| compound | space group | functional | real part ε_1 of the complex permittivity for 633 nm light | optical dielectric constant (imaginary part, 633 nm) |
|---|---|---|---|---|
| V₁₂P₇ | P6̄ | DFT (r2SCAN) | -3.5 | 28 |